DFT results

At the OFR2 level, orthorhombic Ag3Sb [Pmmn] shows a magnetic moment of 0.00 μB/atom.
At the harmonic phonons (r²SCAN+U, with PBEsol+U's Born charges) level, orthorhombic VMnCuO4 [Cmcm] (element: Cu) shows a lowest optical phonon at Γ (negative if imaginary) by r2SCAN+U of 50 cm⁻¹, a highest phonon at Γ without the LO shift by r2SCAN+U of 832 cm⁻¹, a lowest phonon among the waves that double the cell (negative if imaginary) by r2SCAN+U of 44 cm⁻¹, a most imaginary phonon (negative, or 0 if there is none) by r2SCAN+U of 0 cm⁻¹, a top of the phonon spectrum by r2SCAN+U of 873 cm⁻¹ and a mean phonon frequency by r2SCAN+U of 336 cm⁻¹.